We ran RPBE//rev-vdW-DF2 on Sc(CH3C(O)CHC(CH2)O)(acac) adsorbed on Al/Sc-terminated Al3Sc(111) (acac: acetylacetonate) (remark: the same calculation in rev-vdW-DF2 missed its lab check) and found that its ΔE_f [Sc(s), CH4(g), H2O(g), H2(g) reference] is 8.79 eV.
We ran DFT (PBEsol) on substitutional Al in hexagonal close-packed ruthenium metal (remark: this method missed its lab check) and found that its relaxation volume is 0.7 Å³, its rate of change of formation energy with (001) in-plane biaxial tensile strain is 11 meV/% and its strain coefficient of the formation energy for uniaxial stress along [100], tension positive is 4 meV/%.
We ran PBE0-D3(BJ)//ωB97X-D3(BJ) on the gas-phase dissociative ionization e⁻ + GeMe2(vinyl) → GeMe(vinyl) + CH3⁺ + 2 e⁻ (remark: not checked against measurements) and found that its thermodynamic threshold (T = 0 K) is 12.06 eV.
When the product complex for the gas-phase silylation reaction Al(CH3)2Cl + Si2H6 → Al(SiH3)(CH3)Cl + SiH3CH3 (singlet) is calculated with ωB97X-D3(BJ), the entropy difference ΔS vs. free reactants (298 K, 1 bar) is -150.8 J/(mol K), the d(Al–Si) of the additional bond between the reactants is 3.11 Å, the Al-Si MBO (additional reactant–reactant bond) is 0.14, the d(Al–H) of the additional bond between the reactants is 1.95 Å, the Al-H MBO (additional reactant–reactant bond) is 0.20 and the net charge of the first reactant fragment from Hirshfeld population analysis is -0.05 e.
We ran HISS on N_O + H near the interface of amorphous HfO2 on amorphous InGaZn4O7 (0.5 Å into the amorphous InGaZn4O7 from interface 1) (remark: one site in one model; its depth differs with its charge; the passivant doesn't stay bonded at the defect; not checked against measurements) and found that its detachment energy of hydrogen as a free atom, with the charge state staying at +2 is 4.23 eV.
We ran DD-RSH-CAM on a Pt interstitial in low quartz (silicon dioxide) (remark: a lower state may be missing; this method missed its lab check on levels) and found that its zero-phonon line (ZPL) for hole capture at q = 0 is 6.16 eV, its lattice relaxation energy for hole capture by the 0 charge state is 2.05 eV, its ⟨ħω⟩ (h⁺ capture, initial q = 0) is 59 meV, its lower bound on the HR factor for hole capture at charge 0 is 35.1, its classical activation energy for non-radiative capture of a hole by the defect with charge 0 is 2.05 eV and its PL band maximum ħω_max for radiative capture of a VBM hole in charge state 0 is 4.10 eV.
When an Au atom occupying a C lattice site in TiC (titanium monocarbide) in Fm-3m is calculated with RPBE on r²SCAN geometries (remark: not checked against measurements), the Au impurity formation energy, referenced to bulk Au and diamond is 4.61 eV.
When a C atom (bonded to 3 H and N; one of 3 alike) of intact adsorbed NMe3 on clean CoSi2(111) with the surface stacking sequence Si/Co/Si (coverage 0.91 per nm²) is calculated with r²SCAN ΔSCF on r²SCAN+rVV10 geometries (remark: not checked against measurements), the core-level C 1s binding-energy shift (relative to C bonded to 3 H and N in gaseous NMe3, after adding the adsorbate-free surface's work function) is -0.19 eV, the initial-state part of the C 1s shift (relative to C bonded to 3 H and N in gaseous NMe3, after adding the adsorbate-free surface's work function) is 2.03 eV and the final-state (screening) part of the C 1s shift (relative to C bonded to 3 H and N in gaseous NMe3, after adding the adsorbate-free surface's work function) is -2.22 eV.
We ran TASK on r²SCAN+rVV10 geometries on the short-circuited TiN(111)/Pca2_1-Hf0.5Zr0.5O2(001)/TiN(111) heterostructure with each electrode terminated by its Ti plane (8 cation planes thick, ordered alloy, rock-salt TiN strained to fit the film, abrupt single-domain model, polarization counted from cubic fluorite, with 1/6 O added for each outermost cation at its top interface, polarized toward the top interface) (remark: not checked against measurements; sensitive to spin) and found that its out-of-plane internal field E_int in the film (positive if parallel to the polarization) is -0.5 MV/cm.
We ran B3LYP-D4/C-PCM with no outer waters on [Hf(C2H4NO2)(OH)3(H2O)2](aq) (distorted pentagonal bipyramidal, singlet, ligand bound by 1 O on N and 1 carbonyl O, protonated at amide N; ligand, in any protonation state: acetohydroxamate) and found that its O–H bond length for the most positively charged H is 0.971 Å, its zero-point energy is 403.6 kJ mol⁻¹ and its coordination number of Hf is 7.
We ran r²SCAN-D4/SMD//B3LYP-D4 on Ge–O scission in GeH3-OH(aq) by F⁻(aq) (3 further explicit waters, etchant at 1 mol/L, associative path) (remark: this method missed its lab check; rough, as its top isn't a saddle) and found that its Gibbs free energy barrier at 25 °C (largest rise from the reactants or any preceding minimum) is 80.3 kJ mol⁻¹ and its log10 of the pseudo-first-order Eyring rate constant per bond in s⁻¹ at 25 °C and 1 mol/L etchant is -1.3.
We ran HSE06 ΔSCF on r²SCAN geometries on a Ga atom (neighbours O at 1.83, 1.84, 1.93, 1.96 and 2.20 Å; nearest metal Ga at 3.01 Å; 2.26 Å from the defect) at interstitial H (charge +1; as a hydroxyl; nearest metals Ga at 2.3 Å, Zn at 2.4 Å, Ga at 2.5 Å, Zn at 2.7 Å and Ga at 2.9 Å) in In-Ga-Zn oxide (amorphous, 1:2:1 metal atomic ratio) (remark: not checked against measurements; a learned potential made the glass; without the cell's charged background, about 0.2 eV higher per unit of positive charge) and found that its ΔE_B(Ga 2p) with respect to the pristine-film Ga average is 0.19 eV.
When substitutional N in diamond (carbon) (charge +1, no free-carrier scattering, 1e20 defects/cm³) is calculated with HSE06 (partly with r²SCAN force constants) + T-matrix and Boltzmann transport (remark: the same calculation in r2SCAN missed its lab check on dopants that give free carriers), the avg. phonon-defect relaxation rate 1/τ_def (f = 4 THz) is 0.0045 ns⁻¹, the avg. phonon-defect relaxation rate 1/τ_def (f = 6 THz) is 0.024 ns⁻¹, the avg. phonon-defect relaxation rate 1/τ_def (f = 8 THz) is 0.082 ns⁻¹, the avg. phonon-defect relaxation rate 1/τ_def (f = 12 THz) is 0.48 ns⁻¹, the avg. phonon-defect relaxation rate 1/τ_def (f = 16 THz) is 2.4 ns⁻¹ and the avg. phonon-defect relaxation rate 1/τ_def (f = 24 THz) is 12 ns⁻¹.
We ran harmonic transition-state theory on rev-vdW-DF2 on the loss of one O atom from adsorbed IrO(CH2CHCHCH2) to the Ir(211) surface, leaving Ir(CH2CHCHCH2)* and O* (remark: this method missed its lab check on barriers; the barrier may be far too high, as the path may not begin at the reactant's lowest pose) and found that its log10 of the forward rate constant in s⁻¹ at 200 °C is 5.9, its log10 of the forward rate constant in s⁻¹ at 300 °C is 7.2, its log10 of the forward rate constant in s⁻¹ at 400 °C is 8.1 and its log10(k_rev/s⁻¹) at 300 °C, per site at unit coverages is 1.1.
When the reaction O-H* + HfCl4 → O-HfCl3* + HCl at a full inhibitor layer of trimethoxy(propyl)silane (bound by Si(nPr)(OMe)3 + H* → SiC5H13O2* + CH4O; 2.3 per nm²), less one molecule per cell, on hydroxylated m-ZrO2(-111) with 4.5 bridging OH/nm² (1.33 nm² cell, gas at 10 Pa) is calculated with transition-state theory on r²SCAN+rVV10 (remark: not checked against measurements; no saddle was found; the products lie above the transition state; with estimated vibrations), the log10 of net reaction events per site per second at 150 °C, disregarding competing reactions is 2.0, the log10 of net reaction events per site per second at 250 °C, disregarding competing reactions is 4.0 and the log10 of net reaction events per site per second at 350 °C, disregarding competing reactions is 4.1.
We ran PBEsol + non-self-consistent spin-orbit coupling on rescaled r²SCAN geometries on an unsupported 0.74-nm-thick nanosheet with (100) faces, made of RhAl (rhodium aluminide) in Pm-3m (5 atomic layers, both faces Al-terminated, 300 K, current along [011]) (remark: not checked against measurements; functionals differ widely on its moments; run without spin, though it may be magnetic) and found that its Sharvin conductance per unit width with E_F shifted by -0.2 eV is 4.58 G₀/nm, its Sharvin conductance per unit width with E_F shifted by -0.1 eV is 5.93 G₀/nm, its Sharvin conductance per unit width with E_F shifted by +0.1 eV is 8.53 G₀/nm and its Sharvin conductance per unit width with E_F shifted by +0.2 eV is 10.3 G₀/nm.
We ran rev-vdW-DF2 on adsorbed OSiO on Mo(321) and found that its minimum adsorbate–surface O–Mo distance is 2.14 Å, its minimum adsorbate–surface Si–Mo distance is 2.42 Å and its d_max(O-Si) within the adsorbate is 1.69 Å.
We ran B2GP-PLYP-D3(BJ)//ωB97X-D3(BJ) on the gas-phase dissociative ionization e⁻ + ReMe3 → ReMe2 + CH3⁺ + 2 e⁻ (remark: not checked against measurements) and found that its thermodynamic threshold (T = 0 K) is 12.40 eV.
We ran PW6B95-D3(BJ)//ωB97X-D3(BJ) on gaseous Mo(HCOO)Cl3 (remark: the singlet is spin-contaminated, so the true gap may be twice this) and found that its relative energy of the singlet (triplet taken as zero) is 33.5 kJ mol⁻¹.
When [Y(HO2)2(H2O)5]⁺ = [Y(HO2)2(OH)(H2O)3] + H2O + H⁺ (aqueous) (ligand, in any protonation state: peroxide) is calculated with PBE0-D3(BJ)/SMD//B3LYP-D4 with 12 explicit outer waters (remark: the same calculation in ωB97M-V/SMD missed its lab check; the method's mean absolute error on like measurements is 2.2 log units), the dissociation constant (pKa, 25 °C) is 5.5.
We ran DFT (PBEsol) on a supported Fe_4 cluster on a single layer of MoS2 (lowest form found, unreacted with the surface) (remark: the same calculation in r2SCAN+rVV10 missed its lab check) and found that its binding energy per atom relative to isolated adatoms (positive = bound) is 0.75 eV, its E_f/atom, referenced to the bulk metal is 2.03 eV and its E_bind per atom, free-atom reference (positive = stable) is 3.62 eV.
We ran r²SCAN+rVV10 on acetic acid adsorbed on bare monoclinic HfO2(-111) (coverage 0.76 per nm², intact) (remark: at best metastable, as a reacted form is lower in r2SCAN+rVV10) and found that its adsorbate binding energy E_b (more negative = stronger binding) is -1.73 eV.
We ran B2GP-PLYP-D3(BJ)//ωB97X-D3(BJ) on the gas-phase dissociative electron attachment e⁻ + Mo(NMe2)4 → Mo(NMe2)3⁻ + NMe2 (remark: not checked against measurements; spin-contaminated; an electronic state is unsure) and found that its thermodynamic threshold (T = 0 K) is 3.23 eV.
When polar o-HfO2 co-doped on the cation sublattice with Lu (12.5%) and Nb (12.5%) (stress-free, one quasi-random Hf24Lu4Nb4O64 cell, uniform polarization reversal with oxygen crossing the cation planes, through Pbcm) is calculated with DFT (PBEsol) (remark: the same calculation in r2SCAN+rVV10 missed its lab check; real films switch at far lower fields), the E_c (intrinsic, max. path slope, forward) is 17.5 MV/cm and the E_c,int from the path's maximum slope, backward direction is 18.0 MV/cm.
We ran r²SCAN-D4/SMD//B3LYP-D4 on the aqueous oxidation of the Si-Si bond of SiH3-SiH3 (a cluster model of silicon) by H2SO5 (3 further explicit waters, etchant at 1 mol/L, its parts already together, one-step oxidation) (remark: this method missed its lab check; the change with temperature is unreliable) and found that its decadic logarithm of the Eyring–Polanyi rate per bond in s⁻¹ at 80 °C with the pre-formed etchant complex at 1 mol dm⁻³ is -0.6 and its decadic logarithm of the Eyring–Polanyi rate per bond in s⁻¹ at 130 °C with the pre-formed etchant complex at 1 mol dm⁻³ is 0.1.
When Pt in place of one Si atom 4.2 Å below the Si-terminated MnP-type RhSi(011) surface (axes b < a < c) is calculated with rev-vdW-DF2 (remark: this method missed its lab check on pure metals), the reaction energy ΔE for host + Pt(s) → Pt-substituted host + Si(s) is 3.02 eV.
We ran r²SCAN with HSE06 band edges on a Pt atom occupying a Ga lattice site in CuAu-I GaAlAs2 (an ordered alloy) and found that its E_ZPL (electron capture, initial charge 0) is 0.96 eV, its E_rel (e⁻ capture at q = 0) is 0.12 eV, its mean phonon energy ħω for electron capture at q = 0 is 31 meV, its Huang–Rhys factor (lower bound) for electron capture in the 0 charge state is 4.0, its classical barrier height E_b for radiationless electron capture at defect charge 0 is 1.43 eV and its free-to-bound emission linewidth at 300 K (electron capture in charge state 0) is 0.20 eV.
We ran r²SCAN+rVV10//rev-vdW-DF2 on Ta(NH2)Cl3(ads) → Ta(NH2)Cl2(ads) + Cl(ads) on ε-TaN(10-11) (N termination) (remark: the same calculation in rev-vdW-DF2 missed its lab check; no saddle was found on the path) and found that its proposed-path barrier height above the adsorbed initial state is 0.00 eV.
We ran a collision-limit estimate on CCSD(T)//PBE0-D3(BJ) with Lindemann falloff on the gas-phase reaction CH3CCC(CH3)O → CH3CCCO + CH3 (remark: not checked against measurements) and found that its lg(k_upper / s⁻¹) at 300 °C, 100 Pa of N2 is -14.3.
When a F atom occupying a P lattice site in zinc-blende boron phosphide (neutral, F relaxed off the site) is calculated with r²SCAN + T-matrix (remark: not checked against measurements), the phonon frequency at the scattering resonance is 4.3 THz.
When GaN (P63mc) with Mg on 1.39% of the Ga sites (6.1×10²⁰ cm⁻³) (periodic array of neutral dopants, at the undoped r2SCAN lattice, no spin-orbit coupling) is calculated with TASK on r²SCAN geometries (remark: the same calculation in HSE06 missed its lab check), the optical band gap widening of the undoped host with the same number of holes in the rigid-band model is 0.176 eV, the conductivity effective mass of the undoped host with the same number of holes in the rigid-band model is 1.43 m0 and the unscreened intraband plasma energy ħω_p of the dopant-free host with the Fermi level rigidly shifted to the same hole density is 0.767 eV.
We ran r²SCAN+rVV10 on a C atom occupying a Te lattice site in α-germanium monotelluride in R3m and found that its Bader charge of the C atom in charge state -2 is -1.47 e.